Crystal; Symmetry; System; Theory; Result
B8In5O24TlZr2; R-3; -; r2SCAN meta-GGA; volume per atom 11.4 Å^3/atom
Ag8HfHg3Se8Sn3TcTe8; C2; -; r²SCAN+rVV10; ΔHf -0.20 eV per atom
intermetallic Co3Sn7(310); Im-3m; without spin polarization; r2SCAN meta-GGA; surface energy γ 0.63 J/m²
scandium hafnium nitride (ScHf6N9); P-31m; -; r2SCAN meta-GGA; "elastic shear modulus 101 GPa; elastic modulus (E) 253 GPa"